Simulation summary

interstitial O near SiO2 on the (0001) and (000-1) faces of 4H-SiC, C-face (000-1) 4H-SiC/a-SiO2 interface 2, 0.6 Å on the SiO2 side, bonded to 2 Si in the 0 state and to 2 Si in the -2 state / HSE (remark: one site in one model; a metastable level; includes a wider rearrangement of the stack; its rebonding leaves an atom further out short of a bond; the defect moves or rebonds away from this site; not converged with the cell's size; this method missed its lab check) / optical charge-transition level from charge -1 to -2, relative to the 4H-SiC VBM: 3.14 eV / relaxation energy after the vertical transition from charge -1 to -2: 0.61 eV / mass-weighted distortion ΔQ (-1/-2): 2.3 amu^½ Å
Si occupying one C site near the interface between (0001)-oriented 4H-SiC and its Al2O3 overlayer, C-face 4H-SiC (000-1) with Al2O3, interface 2, site 0.5 Å inside the 4H-SiC bonded to 1 O atoms and 3 Si atoms / HSE (remark: one site in one model; not converged with the cell's size; this method missed its lab check) / optical charge-transition level from charge +2 to +1, relative to the 4H-SiC VBM: 0.61 eV / relaxation energy after the vertical transition from charge +2 to +1: 0.43 eV / optical charge-transition level from charge +1 to +2, relative to the 4H-SiC VBM: -0.17 eV / relaxation energy after the vertical transition from charge +1 to +2: 0.35 eV / mass-weighted distortion ΔQ (+2/+1): 1.4 amu^½ Å